{"compound": "Pd7Cu2", "space_group": "C2/m, no. 12", "method": "HSE06", "formation energy [eV per atom]": -0.11}
{"compound": "Sr3Bi2Se6", "space_group": "R-3m, no. 166", "method": "MACE-MPA-0+D3(BJ) (machine-learned potential)", "formation energy [eV per atom]": -1.36}
{"compound": "Ta2NbRe4", "space_group": "C2/m, no. 12", "method": "HSE06", "formation energy [eV per atom]": -0.29}
{"compound": "HfTiP", "space_group": "P-62m, no. 189", "method": "LAK", "formation energy [eV per atom]": -1.09}
{"compound": "VSi", "space_group": "Fm-3m", "method": "PBEsol", "formation energy [eV per atom]": -0.03}
{"compound": "ZrTiMoPd", "space_group": "P4mm, no. 99", "method": "r2SCAN", "formation energy [eV per atom]": -0.41}
{"compound": "PbSnSTe", "space_group": "P2/m, no. 10", "method": "PET-OMAD-S (machine-learned potential)", "formation energy [eV per atom]": -0.40}
{"compound": "Mg2Cd3SeSTe3", "space_group": "C2221", "method": "r2SCAN+D4", "remark": "doubtful: it includes the strain energy of another functional's geometry", "formation energy [eV per atom]": -0.83}
{"compound": "Ga3Al3N5Sb", "space_group": "Pmm2, no. 25", "method": "SevenNet-0 (machine-learned potential)", "formation energy [eV per atom]": -0.68}
{"compound": "PbMg5Se6", "space_group": "C2/m, no. 12", "method": "PBEsol", "formation energy [eV per atom]": -1.11}
{"compound": "In5Ga3As8", "space_group": "Pmm2, no. 25", "system": "Pmm2 order with 54% unlike pairs", "method": "SevenNet-l3i5 (machine-learned potential)", "formation energy [eV per atom]": -0.27}
{"compound": "KMg4Sb3", "space_group": "R-3m, no. 166", "method": "WC", "remark": "doubtful: it includes the strain energy of another functional's geometry", "formation energy [eV per atom]": -0.47}
{"compound": "SrMoWS6", "space_group": "C2/c, no. 15", "method": "HSE06", "formation energy [eV per atom]": -0.84}
{"compound": "AlTaNi2", "space_group": "P4/mmm", "method": "r2SCAN", "formation energy [eV per atom]": -0.44}
{"compound": "Hg3SnTe3S", "space_group": "Cm, no. 8", "method": "r2SCAN", "formation energy [eV per atom]": -0.13}
{"compound": "Fe3CuO", "space_group": "Pm-3m, no. 221", "method": "BEEF-vdW", "formation energy [eV per atom]": -0.14}